Calculated properties

At the DFT-PBE level, a freestanding sheet of VSeTe (uniaxially strained by +3% along a shortest lattice vector, transverse dimensions unchanged) shows an electron affinity χ of 5.04 eV.
At the DFT-HSE06 level, a freestanding sheet of Cd2PI (remark: doubtful) shows an electron affinity χ of 3.33 eV.
At the DFT (LDA) level, a freestanding sheet of SnSe (both in-plane lattice constants changed by +2.25%) shows an electron affinity χ of 3.86 eV.
According to rSCAN, a freestanding sheet of Mo2Se2STe (remark: doubtful) has an electron affinity χ of 3.64 eV.